Computed values

Q: What does MACE-MPA-0 (machine-learned potential) give for Li$_6$TaBiO$_8$ [Fmm2, #42]?
A: The mean atomic volume is 10 Å3/atom.

Task: estimate the optB86b-vdW result for NaCuCdS$_2$ [P3m1, #156].
Answer: calculated HOMO-LUMO gap 0.127 eV

Q: What does HSE give for Cu$_7$In$_6$(10$\bar{1}$1) [R$\bar{3}$m, #166] (t$_{film}$ = 8.9 Å) (remark: doubtful: it includes the strain energy of another functional's geometry)?
A: The γ$_{surf}$ is 0.6 J/m2.

Q: What does r2SCAN+rVV10 give for a neutral Nb-on-Te antisite (4-fold site) in NbCoTe2 [P3m1] (36-atom cell)?
A: The calculated largest E$_g$ near the Fermi energy is 0.439 eV and the calculated HOMO-LUMO gap is 0.439 eV.

Q: What does optPBE-vdW give for Zn incorporated on the Al sublattice (Zn$_\text{Al}$) (next to 6 Al and 6 Co) in Co$_2$NiAl [R3m, #160] (with 25% zinc)?
A: The DOS near E$_F$ (about ±0.4 eV) is 1.046 states/eV per atom, the degree of spin polarisation around E$_F$ is -44.36 %, the total magnetization of the cell is 12.08 Bohr magnetons and the highest spin magnetic moment among all atomic sites is 1.647 Bohr magnetons.

Task: estimate the HSEsol result for a (001) film of MnSi2 (about 15 Å thick, with Au for the outermost Si).
Answer: calculated band-gap energy 0.0 eV

Q: What does r²SCAN give for Pt$_2$Ni(100) [I4/mmm, #139] (t$_{film}$ = 5.4 Å)?
A: The electron work function is 5.1 eV.

Task: estimate the HISS+SOC result for a (001) thin film of SrNi$_2$In$_2$ (~10 Å thick, indexed on the ordered crystal's axes).
Answer: electron work function 4.0 eV

Q: What does HISS give for LiRuPb$_2$O$_6$ [P2$_1$/c, #14]?
A: The highest spin magnetic moment among all atomic sites is 1.672 Bohr magnetons.

Q: What does GGA-PBEsol give for ordered In$_{0.625}$Ga$_{0.375}$ [Fmmm, #69]?
A: The heat of formation is 0.0 eV per atom.

Task: estimate the GGA-PBEsol result for ScFe$_6$Ge$_4$ [R$\bar{3}$m, #166] (remark: not the ground state).
Answer: heat of formation -0.3 eV per atom

Task: estimate the r²SCAN result for VNi [Cmmm, #65].
Answer: DOS near E$_F$ (about ±0.4 eV) 1.195 states/eV per atom

Task: estimate the r2SCAN+D3(BJ) result for ordered AlP$_{0.5}$Sb$_{0.5}$ [I$\bar{4}$2d, #122].
Answer: mean atomic volume 24 Å3/atom

Q: What does GGA-PBEsol give for Cu incorporated on the Fe sublattice (Cu$_\text{Fe}$) (next to 8 Fe) in D03 Fe$_3$Ge (with 8.33% copper)?
A: The DOS near E$_F$ (about ±0.4 eV) is 0.917 states/eV per atom, the degree of spin polarisation around E$_F$ is -17.26 %, the total magnetization of the cell is 18.32 Bohr magnetons and the highest spin magnetic moment among all atomic sites is 2.598 Bohr magnetons.

Q: What does HISS give for a (010) thin film of Ba$_4$Ag$_2$N (~12 Å thick, indexed on the ordered crystal's axes, outermost Ba replaced by Ca)?
A: The calculated band-gap energy is 0.0 eV.

Q: What does GGA-PBEsol give for BeCd$_3$Te$_4$ [I$\bar{4}$2m, #121]?
A: The heat of formation is -0.4 eV per atom.